First-principles data

formula  symmetry  case  functional  remark  result  expt.
epsilon-indium monoselenide  -  -  PBE+D3(BJ)  doubtful: the gap is so narrow that the bands may be inverted  effective mass of electrons 0.06 m₀  InSe (phase not stated): electron mass 0.143 m_e
AsNbO4  Pmn21, No. 31  -1.2% uniaxial strain along [001]  LDA  -  computed VBM–CBM gap 2.42 eV  -
InAlSbAs  Pmm2, No. 25  -  MACE-MPA-0 (machine-learned potential)  -  mean atomic volume 29.4 Å³/atom  -
h-ScN  P63/mmc  -  PBEsol  -  E_f -2.19 eV per atom  ScN (Fm-3m): formation enthalpy -75 kcal/mol (298 K)